Calculated properties

| compound | space group | system | expt. | method | remark | result |
|---|---|---|---|---|---|---|
| NiPtO$_{3}$ | R$\bar{3}$ | - | - | CHGNet 0.3.0 (machine-learned potential) | - | shear modulus (Hill average) 38.04 GPa; Young's modulus (Hill average) 105.0 GPa; Poisson's ratio (Hill average) 0.379; longitudinal speed of sound in a polycrystal 4.628 km/s; transverse speed of sound in a polycrystal 2.041 km/s; elastic Debye temperature 308.7 K |
| Ti2InN | P63/mmc | - | - | PBEsol | - | density of states within about 0.2 eV of the Fermi level 0.557 states/eV per atom |
| RbZnAs | P63/mmc | - | - | r2SCAN | - | theoretical band gap 0.7 eV |
| BiNO$_{2}$F$_{6}$ | Cmmm | at 3 GPa | - | r2SCAN+D3(BJ) | - | volume 13 Å³/atom |
| Ti$_{2}$Rh | I4/mmm | -3% uniaxial strain along [001], other dimensions held | - | HSE06 | without LO-TO splitting | highest zone-center phonon frequency 394 cm-1 |
| Li$_{9}$NSe$_{3}$ | Pm$\bar{3}$m | - | - | r2SCAN | - | mean electron effective mass 0.35 m_e |
| SrMgInZn | R3m | - | - | PBEsol | - | bulk modulus 35 GPa |
| P2O5 | Fdd2 | - | refractive index = 1.545 (O-form, orthorhombic, at 589 nm, least principal value) | PBEsol | - | lowest optical phonon at the zone centre (negative if imaginary) 77.71 cm⁻¹; mean electronic relative permittivity 2.524; long-wavelength refractive index (mean over directions) 1.589 |
| GeSiC$_{2}$ | R3m | +1% uniaxial strain along [0001] | - | PET-OMAD-S (machine-learned potential) | - | mean lattice thermal conductivity at 300 K 171.8 W/(m K); lattice thermal conductivity across the c axis at 300 K 197.4 W/(m K); lattice thermal conductivity along the c axis at 300 K 120.8 W/(m K); mean lattice thermal conductivity at 300 K with a single isotope of each element 225.1 W/(m K) |
| TaNbCo$_{4}$B$_{4}$ | Cmmm | - | - | r2SCAN | - | mean distance from Ta to its 16 nearest neighbours 2.621 Å |
| NbSnS$_{2}$Se$_{2}$ | P$\bar{6}$m2 | at 0.5 GPa | - | r2SCAN+D3(BJ) | - | change in volume -1.284 % |
| NiCu$_{2}$Sn$_{4}$ | C2/m | +2% uniaxial strain along [001] | - | LDA | - | volume 18 Å³/atom |
| monoclinic Cu$_{2}$GeS$_{3}$ | - | -1.5% biaxial strain in the (001) plane | - | PET-OMat-S (machine-learned potential) | without LO-TO splitting | highest zone-center phonon frequency 385 cm-1 |
| Pt$_{2}$CoAl$_{3}$ | P4/mmm | - | - | optB88-vdW | - | volume 14 Å³/atom |
| wolframite-type MgWO$_{4}$ | - | +2% biaxial strain in the (001) plane | unstrained MgWO4 (wolframite, P2/c): highest zone-centre phonon = 916.8 cm⁻¹ (highest Raman-active mode (Ag); infrared modes not listed, Raman spectroscopy) | PBEsol | without LO-TO splitting | highest zone-center phonon frequency 885 cm-1 |
| NaLiCdO2 | C2/m | +2.25% biaxial strain in the (001) plane, other dimensions held | - | EV93 | - | theoretical band gap 1.4 eV |
| delafossite CuAlO$_{2}$ | R$\bar{3}$m | -1% biaxial strain in the (11-20) plane | - | r2SCAN | - | energy relative to the unstrained cell 3.495 meV/atom; mean in-plane stress, positive in tension -5.337 GPa |
| Al$_{8}$NP$_{7}$ | P$\bar{4}$m2 | at 6 GPa | - | revTPSS | - | theoretical band gap 0.8 eV |
| BaSrCaWO6 | I-4 | - | - | PBEsol | - | formation energy -2.9 eV/atom |
| LaGaSi | P-6m2 | - | - | r2SCAN | doubtful: two programs disagree under PBEsol | mean Fermi velocity 4.888 10⁵ m/s; Drude plasma energy (mean over directions) 3.022 eV; Drude plasma energy (in the basal plane) 3.228 eV |
| Co8B3C | P422 | - | - | vdW-DF2 | - | density of states within about 0.4 eV of the Fermi level 1.007 states/eV per atom; spin polarisation near the Fermi level -60.28 %; largest spin moment on one atom 1.180 μB |
| Pd | - | +0.8% uniaxial strain along [111] | - | HSE06 | - | density of states within about 0.2 eV of the Fermi level 1.493 states/eV per atom; mean Fermi velocity 3.754 10⁵ m/s; energy relative to the unstrained cell 0.383 meV/atom; uniaxial stress, positive in tension 1.075 GPa |
| Hf$_{2}$AgCu | P4mm | - | - | HSE06 | - | volume 18 Å³/atom |
| BaPt4Cd | F-43m | +1% biaxial strain in the (001) plane | - | r2SCAN-L | - | volume 20 Å³/atom |
| Sr2OTe | P4/nmm | - | - | r2SCAN | - | density 4.858 g/cm³; mean distance to the nearest neighbour 2.656 Å; lattice constant a 4.783 Å; lattice constant c 9.528 Å; mean distance from the Sr site to its first shell of neighbours 2.485 Å |
| In$_{2}$CrN$_{3}$ | C2/m | - | - | PBEsol | - | transverse speed of sound in a polycrystal 3.736 km/s; elastic Debye temperature 549.6 K |
| Na2SnTeO6 | R-3 | - | - | r2SCAN | - | mean electron effective mass 0.47 m_e |
| VCo | P2$_{1}$/m | - | - | CHGNet 0.3.0 (machine-learned potential) | - | lowest optical phonon at the zone centre (negative if imaginary) 81.07 cm⁻¹ |
| LaPtP | P6$_{3}$/mmc | - | - | HSE06 | - | theoretical band gap 0.0 eV |
| GaAl$_{4}$As$_{5}$ | I$\bar{4}$ | - | - | PBEsol | - | longitudinal speed of sound in a polycrystal 5.581 km/s; transverse speed of sound in a polycrystal 3.160 km/s; elastic Debye temperature 368.9 K |
| Cu$_{2}$PbTe$_{3}$ | Imm2 | - | - | r2SCAN | - | formation energy -0.1 eV/atom |
| NbIr$_{2}$Cu | P4/mmm | - | - | LDA | - | density of states within about 0.2 eV of the Fermi level 0.251 states/eV per atom; mean Fermi velocity 5.120 10⁵ m/s |